According to vdW-DF-cx, Sn$_2$Ge$_4$TeS$_5$ (space group Pm) (remark: doubtful: it includes the strain energy of another functional's geometry) has a formation energy per atom of -0.4 eV/atom. At the PET-OMAD-S (machine-learned potential) level, Hf$_4$SiP (space group P4/mcc) shows a formation energy per atom of -0.9 eV/atom. At the BLYP level, gamma-Ba$_4$Ta$_2$O$_9$ (space group P6$_3$/m) (remark: doubtful: it includes the strain energy of another functional's geometry) shows a formation energy per atom of -3.1 eV/atom. According to DFT-r2SCAN, HfTa$_3$Pt$_4$Si$_4$ (space group Pm) has a formation energy per atom of -0.9 eV/atom. At the PBEsol+D3(BJ) level, Cd$_3$Hg$_3$S$_4$Se$_2$ (space group P1) (remark: doubtful: it includes the strain energy of another functional's geometry) shows a formation energy per atom of -0.4 eV/atom. At the vdW-DF-cx level, In$_6$AlN$_7$ (space group R3m) (remark: doubtful: it includes the strain energy of another functional's geometry) shows a formation energy per atom of -0.3 eV/atom. According to vdW-DF, Ti$_6$HfCN$_6$ (space group R3m) (remark: doubtful: it includes the strain energy of another functional's geometry) has a formation energy per atom of -1.8 eV/atom. According to PET-OMat-S (machine-learned potential), NbMo$_3$Co$_3$ (space group P$\bar{6}$m2) has a formation energy per atom of -0.1 eV/atom. According to DFT-r2SCAN, TiNiAs (space group Pnma) has a formation energy per atom of -0.8 eV/atom. At the MACE-MPA-0 (machine-learned potential) level, TiRuIrAl (space group F$\bar{4}$3m) shows a formation energy per atom of -0.9 eV/atom. According to DFT-r2SCAN, Ta$_2$NbCo$_9$ (space group R$\bar{3}$m) has a formation energy per atom of -0.1 eV/atom. At the AM05 level, TaV$_4$S$_8$ (space group C2/m) (remark: doubtful: it includes the strain energy of another functional's geometry) shows a formation energy per atom of -0.9 eV/atom. According to DFT-HSE06, Hf$_2$Ni$_2$Sn (space group P4$_2$/mnm) (remark: doubtful: it includes the strain energy of another functional's geometry) has a formation energy per atom of -0.6 eV/atom. According to DFT-PBEsol, In$_2$Al$_{10}$P$_4$Bi$_3$As$_5$ (space group P1) has a formation energy per atom of -0.3 eV/atom. At the PET-MAD-S 1.6 (machine-learned potential) level, Rb$_2$BaCd$_2$SeS$_3$ (space group Cm) shows a formation energy per atom of -1.4 eV/atom. At the DFT-PBEsol level, In$_2$Al$_3$P$_2$As$_3$ (space group C2) shows a formation energy per atom of -0.4 eV/atom. At the MS1 level, Ag2Fe2Rh8Al3Ga (space group I4/mmm) (remark: doubtful: it includes the strain energy of another functional's geometry) shows a formation energy per atom of -0.5 eV/atom. According to DFT (LDA), Pb$_3$Sn$_2$Se$_4$Te (space group R3m) (remark: doubtful: it includes the strain energy of another functional's geometry) has a formation energy per atom of -0.4 eV/atom. At the MACE-MPA-0 (machine-learned potential) level, Fe2Sc4SiGe3 (space group Cm) shows a formation energy per atom of -0.6 eV/atom. According to AM05, KCdBiCl$_6$ (space group P312) (remark: doubtful: it includes the strain energy of another functional's geometry) has a formation energy per atom of -1.3 eV/atom. According to OFR2, TaMoSe$_3$Te (space group Pmm2) (remark: doubtful: it includes the strain energy of another functional's geometry) has a formation energy per atom of -0.7 eV/atom. According to DFT-PBEsol, La$_2$AgSi$_2$ (space group C2/m) has a formation energy per atom of -0.6 eV/atom. At the DFT-HSE06 level, MgBeSn2P4 (space group I-4) shows a formation energy per atom of -0.3 eV/atom. According to DFT-PBEsol, BaPtO3 (space group C2/m) has a formation energy per atom of -1.6 eV/atom.